[HSE06 hybrid DFT] N_O + H near the interface of amorphous Al₂O₃ on amorphous In₃GaZn₂O₈, distance from interface 1 into the amorphous In₃GaZn₂O₈: 2.4 Å (remark: one site in one model; the glass itself may hold the carrier; the passivant doesn't stay bonded at the defect; includes a wider rearrangement of the stack; its depth differs with its charge; this method missed its lab check): (+5/0) charge transition level above the VBM of amorphous In₃GaZn₂O₈ = 1.52 eV
[LAK on r2SCAN geometries] amorphous indium gallium zinc oxide with an atomic ratio of In:Ga:Zn = 4:1:1, O atom (bonded to 2 In and 1 Ga; 3.06 Å from the defect) at an O vacancy with one H 3.7 Å away (charge -1; as H on metal; the missing O was bonded to 4 In; the metals nearest to the vacant site are Ga at 1.7 Å, In at 1.7 Å, In at 1.8 Å, In at 3.2 Å and Zn at 3.6 Å) (remark: such values missed their lab check; a learned potential made the glass; it may ionize in a larger cell; metals trap two of the electrons, and in HSE06 such forms are almost never as stable as charge +1; the sign means little, as η is near 1): ¹⁷O quadrupolar coupling constant C_Q = -3.21 MHz
[r2SCAN on r2SCAN+rVV10 geometries] hydroxylated wurtzite ZnO(0001), with 5.6 bridging OH per nm², adsorbed product of the step O-SnMe(NMe2)2* + H2O → O-SnMe(NMe2)(OH)* + HNMe2 (earlier: SnMe(NMe2)3 binds at O-H and loses NMe2 as HNMe2), coverage 0.92 per nm² (remark: the slab has an unscreened polarization field; the product may have lower forms): vacuum level (VL) shift due to the adsorbate, referenced to the adsorbate-free surface = 0.79 eV
[DD-RSH-CAM] rhombohedral barium titanate, Na substituting for Ba: nearest-neighbor Na-O distance (charge state +3) = 2.30 Å, sodium displacement from the lattice site in the +3 charge state = 0.53 Å, nearest-neighbor Na-O distance (charge state +1) = 2.31 Å, sodium displacement from the lattice site in the +1 charge state = 0.31 Å, nearest-neighbor Na-O distance (charge state -1) = 2.54 Å, sodium displacement from the lattice site in the -1 charge state = 0.28 Å
[GGA-PBEsol] bare Ru(0001) surface, band of the symmetric Ru-C stretch of CH2 bonded to C and three Ru (mixed with the skeletal bend at Ru bonded to C and 9 Ru; 2 modes per cell) at the reacting site after the step ZnEt* → Zn* + Et* (earlier: ZnEt2 dissociates at its bond to Et), slab model with a cell area of 1.0 nm² (remark: the product may have lower forms): average interatomic distance in the bonds that stretch = 2.177 Å
[transition-state theory with Eckart tunneling on PW6B95-D3(BJ)//ωB97X-D3(BJ)] the gas-phase silylation MoH2Cp2 + Si2Cl6 → MoH(SiCl3)Cp2 + SiHCl3 (remark: not checked against measurements; part of the path wasn't followed, so the barrier may be higher): log10 of the high-pressure-limit rate constant (cm³ molecule⁻¹ s⁻¹) at 100 °C = -25.1, log10 of the high-pressure-limit rate constant (cm³ molecule⁻¹ s⁻¹) at 200 °C = -23.2, log10 of the high-pressure-limit rate constant (cm³ molecule⁻¹ s⁻¹) at 300 °C = -21.9, log10 of the high-pressure-limit rate constant (cm³ molecule⁻¹ s⁻¹) at 400 °C = -21.0
[B3LYP-D4/C-PCM with no outer waters] aqueous species Pb(HSO₄)(H₂O)₅⁺, roughly octahedral, singlet, ligand bound by 1 sulfuryl O, protonated at sulfuryl O; ligand, in any protonation state: sulfate: distance from the most positive H to its bonded O atom = 0.971 Å, vibrational ZPE = 386.5 kJ/mol, number of atoms coordinated to Pb = 6
[r2SCAN+rVV10] low-cristobalite SiO₂(101) (single-silanol coverage: 4.9 nm⁻²), band of the rock of CH3 bonded to C (mixed with the rock of CH2 bonded to C and O; the 3rd highest in wavenumber of 3 such; 3 modes per cell) at the reacting site after the step O-H* + Hf(OEt)4 → O-Hf(OEt)3* + EtOH, slab model with a cell area of 1.6 nm² (remark: such values missed their lab check in r2SCAN+rVV10; the product may have lower forms): harmonic freq. (intensity-weighted avg.) = 802 cm-1, ν̃_harm with H replaced by ²H = 586 cm-1